compound, space group, method, refractive index at long wavelengths, electronic permittivity, refractive index at 589 nm, birefringence at long wavelengths, birefringence at 589 nm, Abbe number, measured
K2NaBiF6, P21/c, r²SCAN shifted to the HSE06 gap + SOC, 1.54, 2.37, 1.56, 0.006, 0.006, 36, -
lindgrenite (Cu3Mo2O8(OH)2), -, r²SCAN shifted to the HSE06 gap, 1.95, 3.82, 2.00, 0.062, 0.066, 28, "refractive index = 2.002 (lindgrenite, at 589 nm)"